Simulation summary

amorphous Si3N4 surface with 4.3 NH2 nm⁻² and 4.3 NH nm⁻², tricarbonyl(trimethylenemethane)ruthenium adsorbed on a full inhibitor layer of butanal (bound by butanal → C4H8O*; 0.9 per nm²), surface cell area 1.16 nm², p = 10 Pa
functional: transition-state theory on ωB97M-V//r2SCAN+rVV10
remark: not checked against measurements; one patch of a glass that a learned potential made; the slab has a lower form; with estimated vibrations
log10 of the equilibrium fractional coverage by the intact molecule at 250 °C, ignoring reactions: -6.4

Si0.5Ge0.5(100)(2×1) at 1 ML H coverage (one H on each dimer atom), BCl3 adsorbed, surface cell area 1.22 nm², p = 10 Pa
functional: transition-state theory on r2SCAN+rVV10
remark: not checked against measurements; one random arrangement of the alloy
log10 of the equilibrium fractional coverage by the intact molecule at 250 °C, ignoring reactions: -9.3

bare TiN(100), tricarbonyl(trimethylenemethane)ruthenium adsorbed on a full inhibitor layer of trichloro(propyl)silane (bound by Si(nPr)Cl3 → SiC3H7Cl2* + Cl*; 1.7 per nm²), less one molecule per cell,, 1.78 nm² cell, gas at 10 Pa
functional: transition-state theory on optB88-vdW//r2SCAN+rVV10
remark: not checked against measurements; its electronic state is in doubt; with estimated vibrations
log10 of the equilibrium fractional coverage by the intact molecule at 250 °C, ignoring reactions: -2.5

amorphous SiO2 with 4.1 OH per nm², trimethylindium adsorbed on a full inhibitor layer of (dimethylamino)trimethylsilane (bound by SiMe3(NMe2) + H* → SiC3H9* + C2H7N; 2.8 per nm²), less one molecule per cell,, 1.45 nm² cell, gas at 10 Pa
functional: transition-state theory on HSE06-D3(BJ)//r2SCAN+rVV10
remark: not checked against measurements; one patch of a glass that a learned potential made; the slab has a lower form; with estimated vibrations
log10 of the equilibrium fractional coverage by the intact molecule at 250 °C, ignoring reactions: -8.3

clean molybdenum (110) surface, H2 adsorbed on a full inhibitor layer of ethanol (bound by EtOH → C2H5O* + ½ H2; 5.9 per nm²), surface cell area 1.54 nm², p = 10 Pa
functional: transition-state theory on r2SCAN+rVV10
remark: this method missed its lab check on layers' densities and losses; the reference surface relaxed to a lower form
log10 of the equilibrium fractional coverage by the intact molecule at 250 °C, ignoring reactions: -6.9

pristine (110) surface of NiAl, Mo(CO)6 adsorbed, surface cell area 0.92 nm², p = 10 Pa
functional: transition-state theory on rev-vdW-DF2//r2SCAN+rVV10
remark: not checked against measurements
log10 of the equilibrium fractional coverage by the intact molecule at 250 °C, ignoring reactions: -10.8

bare Ru(0001), tetrakis(tert-butoxo)hafnium adsorbed on a full inhibitor layer of acetylacetone (enol) (bound by Hacac → C5H7O2* + ½ H2; 2.5 per nm²), less one molecule per cell,, 1.57 nm² cell, gas at 10 Pa
functional: transition-state theory on r2SCAN+rVV10
remark: not checked against measurements; with estimated vibrations
log10 of the equilibrium fractional coverage by the intact molecule at 250 °C, ignoring reactions: -5.5

clean copper (111) surface, RuO4 adsorbed on a full inhibitor layer of diethyl sulfide (bound by Et2S → C4H9S* + ½ H2; 2.7 per nm²), surface cell area 1.48 nm², p = 10 Pa
functional: transition-state theory on r2SCAN+rVV10
remark: not checked against measurements; the inhibitors move aside, over an unknown barrier; with estimated vibrations
log10 of the equilibrium fractional coverage by the intact molecule at 250 °C, ignoring reactions: 0.0

a-Al2O3 (7.2 OH/nm²), MoO2Cl2 adsorbed on a full inhibitor layer of iodoethane (bound by EtI + H* → C2H5* + HI; 4.5 per nm²), surface cell area 1.11 nm², p = 10 Pa
functional: transition-state theory on r2SCAN+rVV10
remark: not checked against measurements; one patch of a glass that a learned potential made; the slab has a lower form; with estimated vibrations
log10 of the equilibrium fractional coverage by the intact molecule at 400 °C, ignoring reactions: -6.5

clean platinum (111) surface, Mo(C6H6)2 adsorbed, surface cell area 1.07 nm², p = 10 Pa
functional: transition-state theory on optB88-vdW//r2SCAN+rVV10
remark: not checked against measurements; crowded by its periodic images; its electronic state is in doubt; the adsorbed molecule has a nearly broken bond
log10 of the equilibrium fractional coverage by the intact molecule at 250 °C, ignoring reactions: 0.0

disordered RuO2 layer on Ru(0001), with 3.8 OH per nm² (a model of ruthenium's native oxide), MoCl5 adsorbed on a full inhibitor layer of acetic acid (bound by AcOH + OH* → C2H3O2* + H2O; 3.8 per nm²), less one molecule per cell,, 1.57 nm² cell, gas at 10 Pa
functional: transition-state theory on optB88-vdW//r2SCAN+rVV10
remark: not checked against measurements; its electronic state is in doubt; one patch of a glass that a learned potential made; the reference layer relaxed to a lower form; with estimated vibrations
log10 of the equilibrium fractional coverage by the intact molecule at 400 °C, ignoring reactions: -1.6

m-ZrO2(-111) hydroxylated with 4.5 bridging OH nm⁻², MoCl5 adsorbed on a full inhibitor layer of aniline (bound by aniline + OH* → C6H6N* + H2O; 2.3 per nm²), surface cell area 1.33 nm², p = 10 Pa
functional: transition-state theory on HSE06-D3(BJ)//r2SCAN+rVV10
remark: not checked against measurements; with estimated vibrations
log10 of the equilibrium fractional coverage by the intact molecule at 400 °C, ignoring reactions: 0.0

amorphous WO3 surface bearing 4.1 OH groups per square nanometer, a model of the native oxide on W metal, tetrakis(dimethylamido)hafnium adsorbed on a full inhibitor layer of (dimethylamino)trimethylsilane (bound by SiMe3(NMe2) + H* → SiC3H9* + C2H7N; 2.7 per nm²), less one molecule per cell,, surface cell area 1.46 nm², p = 10 Pa
functional: transition-state theory on optB88-vdW//r2SCAN+rVV10
remark: not checked against measurements; one patch of a glass that a learned potential made; with estimated vibrations
log10 of the equilibrium fractional coverage by the intact molecule at 250 °C, ignoring reactions: -6.1

Si(100)-(2×1), with one OH and one H on each dimer, and every OH on the same side of the row, butanethiol adsorbed, 1.18 nm² cell, gas at 10 Pa
functional: transition-state theory on optB88-vdW//r2SCAN+rVV10
remark: not checked against measurements
log10 of the equilibrium fractional coverage by the intact molecule at 250 °C, ignoring reactions: -7.0

model native oxide of Mo: a-MoO3, 4.1 OH nm⁻², 3-hexyne adsorbed, surface cell area 1.46 nm², p = 10 Pa
functional: transition-state theory on HSE06-D3(BJ)//r2SCAN+rVV10
remark: not checked against measurements; one patch of a glass that a learned potential made
log10 of the equilibrium fractional coverage by the intact molecule at 250 °C, ignoring reactions: -7.0

clean tungsten (110) surface, HfCl4 adsorbed on a full inhibitor layer of trimethoxy(phenyl)silane (bound by SiPh(OMe)3 → SiC9H13O3* + ½ H2; 1.3 per nm²), surface cell area 1.48 nm², p = 10 Pa
functional: transition-state theory on r2SCAN+rVV10
remark: not checked against measurements; the inhibitors move aside, over an unknown barrier; with estimated vibrations
log10 of the equilibrium fractional coverage by the intact molecule at 250 °C, ignoring reactions: 0.0

a-Ta2O5 (4.7 OH/nm²), bis(ethylcyclopentadienyl)ruthenium adsorbed on a full inhibitor layer of ethanol (bound by EtOH + OH* → C2H5O* + H2O; 4.7 per nm²), less one molecule per cell,, surface cell area 1.27 nm², p = 10 Pa
functional: transition-state theory on rev-vdW-DF2//r2SCAN+rVV10
remark: not checked against measurements; one patch of a glass that a learned potential made; the slab has a lower form; with estimated vibrations
log10 of the equilibrium fractional coverage by the intact molecule at 250 °C, ignoring reactions: -8.4

H-terminated Ge(100)-(2×1), one H per surface dimer atom, SnCl4 adsorbed, surface cell area 1.28 nm², p = 10 Pa
functional: transition-state theory on optB88-vdW//r2SCAN+rVV10
remark: not checked against measurements
log10 of the equilibrium fractional coverage by the intact molecule at 250 °C, ignoring reactions: -7.8

amorphous TiO2 with 4.1 OH per nm², tricarbonyl(trimethylenemethane)ruthenium adsorbed on a full inhibitor layer of ethanol (bound by EtOH + OH* → C2H5O* + H2O; 4.1 per nm²), less one molecule per cell,, 1.46 nm² cell, gas at 10 Pa
functional: transition-state theory on rev-vdW-DF2//r2SCAN+rVV10
remark: not checked against measurements; one patch of a glass that a learned potential made; with estimated vibrations
log10 of the equilibrium fractional coverage by the intact molecule at 250 °C, ignoring reactions: -9.5

bare Co(0001), pentakis(dimethylamido)tantalum adsorbed, 0.84 nm² cell, gas at 10 Pa
functional: transition-state theory on r2SCAN+rVV10
remark: crowded by its periodic images
log10 of the equilibrium fractional coverage by the intact molecule at 250 °C, ignoring reactions: -1.2

amorphous HfO2 with 6.7 OH per nm², H2 adsorbed on a full inhibitor layer of bis(dimethylamino)dimethylsilane (bound by SiMe2(NMe2)2 + H* → SiC4H12N* + C2H7N; 1.7 per nm²), 1.19 nm² cell, gas at 10 Pa
functional: transition-state theory on rev-vdW-DF2//r2SCAN+rVV10
remark: r2SCAN+rVV10 missed its lab check on layers' densities and losses; one patch of a glass that a learned potential made
log10 of the equilibrium fractional coverage by the intact molecule at 250 °C, ignoring reactions: -7.0

hydroxylated wurtzite ZnO(0001) (5.6 bridging OH/nm²), tetrakis(dimethylamido)hafnium adsorbed, surface cell area 1.08 nm², p = 10 Pa
functional: transition-state theory on optB88-vdW//r2SCAN+rVV10
remark: not checked against measurements; includes a rearrangement of the surface; the polar slab has an unscreened field
log10 of the equilibrium fractional coverage by the intact molecule at 250 °C, ignoring reactions: 0.0